Calculated properties

PET-OMAD-S (machine-learned potential) predicts that WIrCu4 in F-43m has a shear modulus (Hill average) of 95.49 GPa, a Young's modulus (Hill average) of 252.7 GPa, an elastic constant C11 of 373.6 GPa, an elastic constant C12 of 170.4 GPa, an elastic constant C44 of 91.62 GPa and a Poisson's ratio (Hill average) of 0.323.
PET-OMat-S (machine-learned potential) predicts that rhombohedral Sc4AgNi2Cd in #166 (keeping the Sc4AgNi2Zn lattice) has a shear modulus (Hill average) of 25.13 GPa, a Young's modulus (Hill average) of 69.78 GPa, an elastic constant C11 of 143.8 GPa, an elastic constant C12 of 88.32 GPa, an elastic constant C13 of 80.55 GPa and an elastic constant C33 of 150.0 GPa.
PBEsol gives low-pressure magnesium boron nitride a shear modulus (Hill average) of 36.80 GPa, a Young's modulus (Hill average) of 98.92 GPa, an elastic constant C11 of 158.5 GPa, an elastic constant C12 of 89.74 GPa and an elastic constant C13 of 57.10 GPa.
SevenNet-0 (machine-learned potential) predicts that tetragonal BaMgBi2 in #139 has a shear modulus (Hill average) of 11.26 GPa, a Young's modulus (Hill average) of 28.86 GPa, an elastic constant C11 of 43.18 GPa, an elastic constant C12 of 20.58 GPa, an elastic constant C13 of 12.88 GPa and an elastic constant C33 of 27.66 GPa.
SevenNet-0 (machine-learned potential) gives La3Pd4Cu4 in Immm a shear modulus (Hill average) of 15.92 GPa, a Young's modulus (Hill average) of 44.96 GPa, a Poisson's ratio (Hill average) of 0.412, a longitudinal speed of sound in a polycrystal of 3.567 km/s, a transverse speed of sound in a polycrystal of 1.381 km/s and an elastic Debye temperature of 172.2 K.
SevenNet-0 (machine-learned potential) gives rhombohedral Nb4W2RuCu in #166 a shear modulus (Hill average) of 21.85 GPa, a Young's modulus (Hill average) of 63.28 GPa, an elastic constant C11 of 235.8 GPa, an elastic constant C12 of 184.6 GPa, an elastic constant C13 of 180.9 GPa and an elastic constant C33 of 251.9 GPa.
r²SCAN gives Rb3MnCl5 in I4/mcm a shear modulus (Hill average) of 8.69 GPa, a Young's modulus (Hill average) of 21.85 GPa, an elastic constant C11 of 22.31 GPa, an elastic constant C12 of 8.24 GPa, an elastic constant C13 of 12.50 GPa and an elastic constant C33 of 25.30 GPa.
r²SCAN predicts that CuAu-type In0.5Ga0.5P has a shear modulus (Hill average) of 43.62 GPa, a Young's modulus (Hill average) of 110.1 GPa, an elastic constant C11 of 142.9 GPa, an elastic constant C12 of 29.76 GPa and an elastic constant C13 of 57.98 GPa.
PET-OMat-S (machine-learned potential) gives NiPdAu7 in P-31m a shear modulus (Hill average) of 20.85 GPa, a Young's modulus (Hill average) of 59.66 GPa, an elastic constant C11 of 172.0 GPa, an elastic constant C12 of 126.8 GPa, an elastic constant C13 of 125.9 GPa and an elastic constant C33 of 189.3 GPa.
SevenNet-0 (machine-learned potential) predicts that ScCuOTe in R-3m has a shear modulus (Hill average) of 24.99 GPa, a Young's modulus (Hill average) of 68.08 GPa, an elastic constant C11 of 99.48 GPa, an elastic constant C12 of 65.86 GPa, an elastic constant C13 of 70.20 GPa and an elastic constant C33 of 143.6 GPa.
PBEsol gives triclinic CrPtF6 in #2 a shear modulus (Hill average) of 26.31 GPa, a Young's modulus (Hill average) of 65.43 GPa, a highest zone-centre vibration of the computed cell of 562.8 cm⁻¹, a Poisson's ratio (Hill average) of 0.243, a longitudinal speed of sound in a polycrystal of 3.569 km/s and a transverse speed of sound in a polycrystal of 2.078 km/s.
PET-MAD-S 1.6 (machine-learned potential) gives Be2Zn3SSe4 in I-4m2 a shear modulus (Hill average) of 39.67 GPa, a Young's modulus (Hill average) of 99.93 GPa, an elastic constant C11 of 127.0 GPa, an elastic constant C12 of 26.87 GPa, an elastic constant C13 of 52.16 GPa and an elastic constant C33 of 107.1 GPa.
MACE-MPA-0 (machine-learned potential) predicts that rhombohedral Ba2OsBiO6 in #148 (remark: doubtful: the cell is unstable against strain in DFT) has a shear modulus (Hill average) of 25.94 GPa, a Young's modulus (Hill average) of 72.96 GPa, an elastic constant C11 of 173.9 GPa, an elastic constant C12 of 135.3 GPa, an elastic constant C13 of 98.78 GPa and an elastic constant C33 of 163.6 GPa.
PET-MAD-S 1.6 (machine-learned potential) predicts that monoclinic Fr3CuAg2As2 in #12 has a shear modulus (Hill average) of 6.34 GPa, a Young's modulus (Hill average) of 17.35 GPa, a Poisson's ratio (Hill average) of 0.367, a longitudinal speed of sound in a polycrystal of 2.116 km/s, a transverse speed of sound in a polycrystal of 0.969 km/s and an elastic Debye temperature of 100.6 K.
MACE-MPA-0 (machine-learned potential) predicts that cubic Ba4Ni in #221 has a shear modulus (Hill average) of 7.14 GPa, a Young's modulus (Hill average) of 18.28 GPa, an elastic constant C11 of 25.61 GPa, an elastic constant C12 of 8.00 GPa, an elastic constant C44 of 6.20 GPa and a Poisson's ratio (Hill average) of 0.280.
PET-OMat-S (machine-learned potential) predicts that tetragonal MnFeCo3Ni3 in #99 has a shear modulus (Hill average) of 82.60 GPa, a Young's modulus (Hill average) of 209.4 GPa, an elastic constant C11 of 202.4 GPa, an elastic constant C12 of 125.7 GPa, an elastic constant C13 of 120.2 GPa and an elastic constant C33 of 215.6 GPa.